{"compound": "HfSnS4", "space_group": "P-3m1", "method": "r2SCAN+D3(BJ)", "mean atomic volume [Å³/atom]": 22.6}
{"compound": "Mo2Co3Si4", "space_group": "Imm2", "system": "+1.2% biaxial strain in the (001) plane", "method": "MACE-MPA-0 (machine-learned potential)", "mean atomic volume [Å³/atom]": 14.2}
{"compound": "MoCo2NiSi5", "space_group": "Cm", "system": "+0.5% uniaxial strain along [001]", "method": "GFN1-xTB (tight binding)", "mean atomic volume [Å³/atom]": 14.9}
{"compound": "Sc2CoAs", "space_group": "Amm2", "system": "+1.2% biaxial strain in the (010) plane", "method": "HSE06", "mean atomic volume [Å³/atom]": 17.5}
{"compound": "TiMnCo4", "space_group": "F-43m", "method": "r2SCAN", "remark": "doubtful", "mean atomic volume [Å³/atom]": 12.2}
{"compound": "Y4Ir3Au", "space_group": "P4/mmm", "system": "at 6 GPa", "method": "PET-OMat-S (machine-learned potential)", "mean atomic volume [Å³/atom]": 20.0}
{"compound": "Hf4TiMo", "space_group": "Amm2", "system": "at 2 GPa", "method": "HSE12s", "mean atomic volume [Å³/atom]": 20.3}
{"compound": "ZnV2S6", "space_group": "C2/m", "method": "rev-vdW-DF2", "mean atomic volume [Å³/atom]": 17.4}